Computed values

Pd3Sc2S6 (space group P63/mmc) was studied in HSE, where its calculated direct band gap equals 1.51 eV.
orthorhombic WMnCuO<sub>5</sub>F (space group Pna2<sub>1</sub>) was studied in r2SCAN+U, where its energy gain of the most stable altermagnetic configuration over the lowest non-altermagnetic one equals -7.4 meV per magnetic atom.